DFT results

RbLaRu2O6 (rubidium lanthanum ruthenium oxide) [P4/mmm], V_O⁰ (site 1 of 3), 30 atoms/cell; PBE; average outward displacement of the defect's nearest neighbors -0.052 Å; maximum host-atom displacement Δr_max 0.136 Å
MoVS4 (molybdenum vanadium sulfide) [P-3m1], v_V⁰, 48 atoms/cell; PBE+D3(BJ); average outward displacement of the defect's nearest neighbors 0.074 Å; maximum host-atom displacement Δr_max 0.091 Å
wurtzite gallium nitride [P63mc], V_Ga⁰, 36 atoms/cell; PBE; average outward displacement of the defect's nearest neighbors 0.199 Å; maximum host-atom displacement Δr_max 0.228 Å
YSc2InN4 (yttrium scandium indium nitride) [P2/m], Sc_Y⁰, 32 atoms/cell; PBEsol; average outward displacement of the defect's nearest neighbors -0.066 Å; maximum host-atom displacement Δr_max 0.069 Å